Er3Au3Sb4 in I-43d
functional: r2SCAN+rVV10
formation energy: -0.9 eV/atom

Li1 Sc1 Si2 in Cmcm
functional: DFT (r2SCAN)
formation energy: -0.5 eV/atom

O13 Ti8 in P1̄
functional: hybrid DFT (HSE06)
formation energy: -3.1 eV/atom

Al2 S1 Zr4 in C2/m
functional: r2SCAN+rVV10
formation energy: -0.8 eV/atom

As2 Cu1 O6 in C2/m
functional: r2SCAN+U
formation energy: -1.3 eV/atom

Br1 Hf1 S1 in R3m
functional: r2SCAN+rVV10
formation energy: -1.5 eV/atom

Al1 O6 Sb1 Sr2 in I4/m
functional: r2SCAN+rVV10
formation energy: -2.9 eV/atom

Hg2SiF5 in Cm
functional: r2SCAN+rVV10
formation energy: -2.5 eV/atom

Cd3 Na1 in Fm3̄m
functional: r2SCAN+rVV10
formation energy: -0.1 eV/atom

Rh1 Y3 in Pnma
functional: DFT (r2SCAN)
formation energy: -0.5 eV/atom

O4 Y2 in C2/m
functional: DFT (r2SCAN)
formation energy: -3.2 eV/atom

Ag2 Hg1 S2 Se2 Si1 in P1
functional: r2SCANh
formation energy: -0.4 eV/atom